{"formula": "KAu2PSe4", "sg": "I222", "case": "neutral vacant Se site (VSe), 32-atom simulation cell", "xc": "HSE06", "calculated largest gap near EF [eV]": 1.824, "calculated HOMO-LUMO energy gap ΔEHL [eV]": 1.824}
{"formula": "Al2SiO5", "sg": "Pnnm", "xc": "TPSS", "calculated largest gap near EF [eV]": 5.328, "calculated HOMO-LUMO energy gap ΔEHL [eV]": 5.328, "experimental value": "band gap = 9.2 eV (andalusite, 300 K, normal-incidence specular reflectance)"}